Q: What does LAK on r²SCAN geometries give for an O atom (bonded to 4 In and 1 Zn; 2.93 Å from the defect) at interstitial H (charge -1; as a hydroxyl; nearest metals Zn at 2.1 Å, In at 2.5 Å, In at 2.5 Å, In at 2.6 Å and In at 3.2 Å) in indium zinc oxide (amorphous, 5 In per 1 Zn) (remark: such values missed their lab check; a learned potential made the glass; it may ionize in a larger cell; metals trap two of the electrons, and in HSE06 such forms are almost never as stable as charge +1)?
A: The C_Q(¹⁷O) is -0.93 MHz.

Q: What does scalar-relativistic PBE0 give for an isolated pair of neutral S and Sr atoms (lowest electronic state found, head-on collision, by centre-of-mass energy) (remark: not checked against measurements)?
A: The r_min at 1 eV is 1.852 Å, the r_min at 3 eV is 1.775 Å, the r_min at 10 eV is 1.601 Å, the r_min at 30 eV is 1.341 Å, the r_min at 100 eV is 1.050 Å and the r_min at 300 eV is 0.780 Å.

Q: What does TASK on r²SCAN geometries give for silicon-doped germanium (Fd-3m) with a substitutional dopant concentration of 2.0×10²⁰ cm⁻³ (0.463 at.%) (periodic dopants in charge state q = 0, undoped lattice parameters from r2SCAN, w/o SOC, CB edge taken as Ec(L)) (remark: not checked against measurements)?
A: The dopant-induced VB edge shift (host-core reference) is -0.003 eV, the spectral weight retained by the valence band edge is 100 %, the VBM weight on Si is 0.3 %, the energy shift of the bottom of the conduction band on doping, with the cores of the host atoms lined up is 0.001 eV, the Bloch spectral weight of the CB edge is 100 % and the Si contribution to the conduction band minimum is 0.3 %.

Q: What does r²SCAN+rVV10//rev-vdW-DF2 give for Co(C2H4)Cl* → CoCl* + C2H4* on Co(0001) (remark: this method puts whole depositions too far uphill)?
A: The reaction energy for separately adsorbed reactants and products is 0.11 eV.

Task: estimate the r²SCAN+rVV10//rev-vdW-DF2 result for the reaction SiHF* → SiH* + F* on Mo(321) (remark: the same calculation in rev-vdW-DF2 missed its lab check).
Answer: activation energy from the adsorbed reactant 0.49 eV

Task: estimate the r²SCAN+rVV10 result for Y,F-codoped polar orthorhombic ZrO2 (Pca2₁) with Y on 3.12% of cation sites and F on 1.56% of anion sites (zero stress, single Zr31YO63F SQS, homogeneous polarization switching via Pbcm, O ions crossing the cation planes) (remark: not checked against measurements).
Answer: energy barrier to polarisation reversal, ΔEb 127.7 meV per formula unit, energy difference between the reversed and initial states at fixed dopant positions 0.0 meV per formula unit and c-axis spontaneous polarization, half the polarization change on switching 65.5 μC cm⁻²

Q: What does r²SCAN+rVV10 give for the reaction O-Hf(OMe)3* + H2O → O-Hf(OH)(OMe)2* + MeOH (co-reactant's ligand exchange; following O-H* + Hf(OMe)4 → O-Hf(OMe)3* + MeOH; the grafted Hf is bonded to one O and one OH of the surface) on α-cristobalite SiO2(101) with 4.9 single silanols per nm² (1.63 nm² cell) (remark: not checked against measurements)?
A: The adsorption energy before reaction (negative if bound) is -0.93 eV, the energy of the separated products relative to the separated reactants is 0.03 eV, the energy of the adsorbed products relative to the separated reactants, before desorption is -0.79 eV and the desorption energy of the gaseous product is 0.82 eV.

Task: estimate the harmonic transition-state theory on r²SCAN+rVV10//rev-vdW-DF2 result for the reaction SiH2Cl2* → SiH2Cl* + Cl* on Si-terminated CoSi2(111) precovered with 6.3 CH2CHCH2 per nm² (1.12 nm² cell) (remark: the same calculation in rev-vdW-DF2 missed its lab check on clean surfaces' barriers; the surface itself rearranges; the layer rearranges into a higher form than its reference, and a lower one may exist; the search may have missed a lower arrangement of the layer; only an estimate, as no saddle converged).
Answer: log10 k_fwd (s⁻¹) at 200 °C -68.4, log10 k_fwd (s⁻¹) at 300 °C -54.6, log10 k_fwd (s⁻¹) at 400 °C -44.9 and log₁₀(k_−1/s⁻¹), reverse step, per site with θ = 1 for each reacting adsorbate, T = 300 °C -44.9

Task: estimate the DFT-r2SCAN result for an O atom (bonded to 2 In and 2 Ga; 2.59 Å from the defect) at an O vacancy holding two H (charge 0; as two H on metals; the missing O was bonded to 3 In and 1 Zn; nearest metals Zn at 1.9 Å, In at 2.2 Å, In at 2.2 Å, In at 2.3 Å and Zn at 3.0 Å) in amorphous InGaZnO4 (remark: such values missed their lab check; a learned potential made the glass; the sign means little, as η is near 1).
Answer: C_Q(¹⁷O) 2.42 MHz and EFG tensor asymmetry 0.94

Task: estimate the PBEsol on rescaled r²SCAN geometries result for a pair of N atoms occupying interstitial sites in cubic Ir [Fm-3m] (108-atom host supercell, solutes separated by 3.26 Å, no host atom adjacent to both, 4 iridium atoms around each nitrogen) (remark: not checked against measurements; the interaction reaches far, so further shells and periodic images may matter).
Answer: binding energy Eb (positive values indicate an attractive interaction) 0.301 eV

Q: What does DFT-HSE06 give for monoclinic (P21/c) HfO2 with Gd on 12.5% of the cation sites and Nb on 12.5% of the cation sites (stress-free, one quasi-random Hf24Gd4Nb4O64 cell)?
A: The mean strain-clamped static permittivity, electronic plus ionic is 19.3, the minimum principal value of the static relative permittivity tensor at fixed strain is 15.8, the middle principal static relative permittivity at fixed strain is 19.8 and the largest principal static εr at constant strain is 22.3.

Q: What does HSE06 on r²SCAN geometries give for an O atom (bonded to 2 Ga and 2 Zn; 2.97 Å from the defect) at an O vacancy holding one H (charge +1; as H on metal; the missing O was bonded to 2 Ga and 1 Zn; nearest metals Ga at 1.8 Å, Zn at 2.3 Å, Ga at 2.3 Å, Zn at 3.1 Å and Ga at 3.1 Å) in amorphous 1:3:6 indium-gallium-zinc oxide (remark: such values missed their lab check; a learned potential made the glass)?
A: The C_Q(¹⁷O) is -3.41 MHz.

Task: estimate the r²SCAN+rVV10 result for an F atom (bonded to Al of the surface; F-surface Al 1.68 Å) of reacted SF6 (split into F3S (on N) and 3 × F (on Al)) on clean AlN(10-10) surface (at a coverage of 1.08/nm²) (remark: other products may be lower).
Answer: perpendicular height above the outermost heavy atom of the adsorbate-free substrate 1.7 Å

Q: What does LAK on r²SCAN geometries give for Y-doped InGaZnO4 (R3m, 25% of In sites substituted, 3.1×10²¹ cm⁻³) (crystalline, separate Ga and Zn layers, periodic dopants (q = 0), undoped r2SCAN cell, w/o SOC) (remark: not checked against measurements)?
A: The dopant-induced VB edge shift (host-core reference) is -0.024 eV, the spectral weight retained by the valence band edge is 99 %, the VBM weight on Y is 0.2 %, the energy shift of the bottom of the conduction band on doping, with the cores of the host atoms lined up is 0.295 eV, the Bloch spectral weight of the CB edge is 91 % and the Y contribution to the conduction band minimum is 1.9 %.

Q: What does r²SCAN+rVV10 on rev-vdW-DF2 geometries give for one Sn atom on substrate-free monolayer 1H-TaS2 with an isolated O_S point defect in the top S sublayer (remark: not checked against measurements; noisy, as this method makes the sheet falsely magnetic)?
A: The energy barrier for penetration through the sheet from above, measured from the landing site is 5.78 eV and the permeation barrier through the sheet from the lower side, relative to the adsorption site where the atom lands is 5.71 eV.

Q: What does r²SCAN+rVV10 give for the reaction HfCpCl3 → Hf(C5H5)Cl2* + Cl* (HfCpCl3 = trichloro(cyclopentadienyl)hafnium) at a full inhibitor layer of acetylacetone (enol) (bound by Hacac → C5H7O2* + ½ H2; 2.5 per nm²) on bare Ru(0001) (1.57 nm² cell) (remark: not checked against measurements; the inhibitors move aside, over an unknown barrier)?
A: The reaction energy to the adsorbed products, relative to the separated reactants is -0.28 eV.